Simulation summary

DFT (r2SCAN) predicts that AlAsCa2Cd2 (#174) (+1% isotropic strain within the (0001) plane) has a density of states within about 0.4 eV of the Fermi level of 0.261 states/eV per atom.

PW91 gives Al5V2 (#127) (+1% uniaxial deformation along [100]) a density of states within about 0.4 eV of the Fermi level of 0.600 states/eV per atom.

DFT-PBE predicts that Ta3S4 (P63/m) (remark: doubtful) has a density of states within about 0.4 eV of the Fermi level of 0.354 states/eV per atom.

revPBE predicts that HfNbO8TaZr (#35) (+1% uniaxial deformation along [100]) (remark: doubtful) has a density of states within about 0.4 eV of the Fermi level of 0.496 states/eV per atom.

DFT (LDA) gives titanium aluminum carbide 312 (#194) (remark: doubtful: the average over energy may be far from the value at the Fermi level itself, and can even change the other way) a density of states within about 0.4 eV of the Fermi level of 0.338 states/eV per atom.

DFT-PBE gives MoPt4Si6Ta (#6) (-0.8% uniaxial deformation along [001]) a density of states within about 0.4 eV of the Fermi level of 0.226 states/eV per atom, an energy relative to the unstrained cell of 0.755 meV/atom and a uniaxial stress, positive in tension of -1.976 GPa.

DFT (LDA) gives BiGeSbTe4 (#12) (+0.5% isotropic strain within the (010) plane) (remark: doubtful: the average over energy may be far from the value at the Fermi level itself, and can even change the other way) a density of states within about 0.4 eV of the Fermi level of 0.436 states/eV per atom.

DFT (LDA) gives Cr2MnSb3 (#164) (remark: doubtful) a density of states within about 0.4 eV of the Fermi level of 1.384 states/eV per atom, a spin polarisation near the Fermi level of 0.62 % and a largest spin moment on one atom of 3.375 μB.

PBE+D3(BJ) predicts that Fe2S5Se5Ta4 (#8) (spin-restricted) has a density of states within about 0.4 eV of the Fermi level of 0.415 states/eV per atom and an energy relative to the ferromagnetic start of 24.38 meV per Fe atom.

DFT-PBEsol predicts that MnO (I-4m2) (remark: doubtful) has a density of states within about 0.4 eV of the Fermi level of 0.070 states/eV per atom.

DFT (r2SCAN) gives Mo3VS8 (Imm2) a density of states within about 0.4 eV of the Fermi level of 0.226 states/eV per atom.

optB88-vdW predicts that PtS8Sn2Ti (#10) (uniaxial [100] strain of -2.25%, laterally clamped) has a density of states within about 0.4 eV of the Fermi level of 0.164 states/eV per atom.